Simulation summary

HSE run on C4H12Br4PtS2 (space group P2_1/c) finished: computed band gap = 2.8 eV
r²SCAN run on Nb3Mo2Rh (space group P4/mmm) finished: unscreened plasma energy of free electrons = 4.35 eV, least unscreened plasma energy over polarisations = 3.79 eV, lowest plasmon = 11.41 eV, plasmonic quality −ε1/ε2 at 633 nm = 0.33, sunlight absorbed by an opaque piece = 33 %, daylight through a 10 nm film = 12 %
r²SCAN run on full-Heusler Ba2HgSn finished: bulk over shear modulus = 1.48, longitudinal sound speed = 2.85 km/s, transverse sound speed = 1.70 km/s, mean sound speed = 1.88 km/s, Debye temperature = 167 K, minimum lattice thermal conductivity = 0.31 W/(m K)
r²SCAN run on Ag3Zn2Ga6 (space group R-3m) finished: shear modulus = 15.8 GPa, Young's modulus = 44.5 GPa, Poisson ratio = 0.40, density = 7.84 g/cm³, hydrostatic bulk modulus = 74.9 GPa, universal anisotropy index = 7.8
r²SCAN run on Nb6FePd (space group I4/mmm) finished: states at the Fermi level = 1.01 per eV per atom
r²SCAN run on Sc4Ru5Ga (space group P4/mmm) finished: colour CIELAB (L*) = 68, colour CIELAB (a*) = -1, colour CIELAB (b*) = -5, colour CIELAB (C*) = 6
r2SCAN+rVV10 run on Ba5PdSe4 (space group I4/mmm) finished: electrons per atom (filled shells, Ba 5p) = 6.0, band centre from the valence band top (filled shells, Ba 5p) = -13.13 eV, electrons per atom (filled shells, Pd 4d) = 9.8, band centre from the valence band top (filled shells, Pd 4d) = -1.68 eV, electrons per atom (filled shells, Se 4p) = 5.5, band centre from the valence band top (filled shells, Se 4p) = -2.07 eV
r2SCAN+rVV10 run on Li2Y2PaSe6 (space group C2/m) finished: sizes of spin moments (with spin-orbit coupling, Pa) = 0.87 μB, net spin moment (with spin-orbit coupling) = 0.93 μB per formula unit